crystal, space group, system, theory, result, experiment
A15 Nb₃Ir, -, under biaxial strain of -0.5% in the (001) plane, r²SCAN, crystallographic density D_x 11.53 g/cm^3; average nearest-neighbor distance 2.642 angstrom; minimum distance from Nb to its nearest neighbors 2.562 angstrom; maximum first-shell Nb–neighbour separation r_max 3.154 angstrom; ε_⊥ (normal to the (001) plane) 0.277 %, unstrained Nb3Ir (Pm-3n): density 11.52 g/cm³
Au₂In, Fd3̄m, -, r²SCAN, crystallographic density D_x 13.81 g/cm^3; average nearest-neighbor distance 2.946 angstrom; unit-cell parameter a 7.879 angstrom; mean distance between the gold site and the 6 closest atoms 2.786 angstrom, -